Calculated properties

crystal, space group, system, theory, result
CuGa₃As₂Te₂, P4̄m2, (001) slab, r²SCAN+rVV10, surface energy 0.56 J/m2
Ra2VO4, I4/mmm, -, r²SCAN+U, energy of formation -2.80 eV/atom
Lu₇TiNb₈C₁₆, P1̄, -, DFT-r2SCAN, energy of formation -0.69 eV/atom
Hg₃TeSe₂, Imm2, (010) slab, DFT-r2SCAN, surface energy 0.17 J/m2